{"formula": "K3S8Sc3Sn", "sg": "#166", "case": "at a temperature of 300 K", "xc": "r2SCAN", "lattice component of thermal conductivity (κl) [W m⁻¹ K⁻¹]": 2.7, "isotopically pure lattice thermal conductivity [W m⁻¹ K⁻¹]": 2.7, "lattice thermal conductivity at a grain size of 100 nm [W m⁻¹ K⁻¹]": 2.0, "lattice thermal diffusivity αL [mm²/s]": 1.7, "ρc_v [MJ/(m³ K)]": 1.56, "specific-heat-weighted anharmonic phonon linewidth in percent of frequency": 2.1}
{"formula": "CdGaSSb", "sg": "#160", "xc": "HSE06", "ε_inf": 8.51, "refraction index": 2.92, "birefringence δ": 0.209, "reflectivity below the band gap": 0.240, "clamped-ion polarisability [Å³ per formula unit]": 18.3}
{"formula": "GdRuO4", "sg": "P-1", "xc": "r2SCAN", "vibrational free energy F_vib at T = 50 K [meV atom⁻¹]": 64, "vibrational free energy F_vib at T = 100 K [meV atom⁻¹]": 62, "vibrational free energy F_vib at T = 200 K [meV atom⁻¹]": 53, "vibrational free energy F_vib at T = 298 K [meV atom⁻¹]": 36, "vibrational free energy F_vib at T = 600 K [meV atom⁻¹]": -52, "vibrational free energy F_vib at T = 1000 K [meV atom⁻¹]": -226}
{"formula": "OTi3", "sg": "#163", "xc": "r2SCAN", "√⟨u²⟩ per Cartesian component for Ti at 298 K [angstrom]": 0.064, "√⟨u²⟩ per Cartesian component for O at 298 K [angstrom]": 0.067}